First-principles data

According to r2SCAN, tetragonal F1 H5 K2 Si1 in I4mm has a conduction-band density-of-states effective mass of 0.58 m₀, an effective density of states at the conduction band edge at 300 K of 1.1e+19 cm^-3, a CB1–CB2 separation of 3.03 eV, a hole effective mass m_h* of 1.4 m₀, a hole density-of-states effective mass of 1.4 m₀ and an effective density of states in the valence band at 300 K of 4.2e+19 cm^-3. At the r2SCAN level, rhombohedral Ag2 Ca2 Zn15 in R-3m shows an unscreened Drude ħω_p of 5.17 eV, a minimum Drude plasma frequency over polarization directions of 4.61 eV, a first (lowest) plasmon energy of 11.45 eV, a Q_LSP (−ε′/ε″) at 633 nm of 0.62, a percentage of solar radiation absorbed by an opaque slab of 26 % and a visible transmittance T_vis at a film thickness of 10 nm of 18 %.